Calculated properties

r²SCAN+rVV10 gives SrAl (space group #194) an exfoliation energy of 44.1 meV/Å², an exfoliation energy of 193 meV/atom, a layer states at Fermi level of 0.73 per eV per atom, a layer work function of 2.74 eV and a layer thickness between outermost nuclei of 4.40 Å.

HSE gives a Bi-on-Y antisite (Bi_Y) in YBiO3 (space group #161) (remark: further charges may be stable) a transition level above valence band (+2/0) of 1.27 eV and a transition level below conduction band (+2/0) of 3.03 eV.